DFT results

* tetragonal Cr12Ga2S24Zn3 (I-4m2): DFT-r2SCAN E_f -1.04 eV atom⁻¹